Computed values

[r2SCAN+SOC] Sn2AuPd3Sb6 [R-3], (0001) surface plane, 11.3 Å thick film: work function Φ = 4.4 eV
[SG4] ZnRh2Y2 [C2/c], (010) surface plane, 8.0 Å thick film: work function Φ = 3.3 eV